Computed values

- YBi₃O₂S₄ (space group Cm): DFT-PBEsol (remark: doubtful: the cell and its end members may not have kept one structure) alloy formation enthalpy from the Ibam parent compounds Bi₂OS₂ and Y₂OS₂ 6.157 meV atom⁻¹
- Y3BiO2S4 (space group Cm): DFT-HSE06 (remark: doubtful: it includes the strain energy of another functional's geometry) alloy formation enthalpy from the Ibam parent compounds Bi₂OS₂ and Y₂OS₂ 10.20 meV atom⁻¹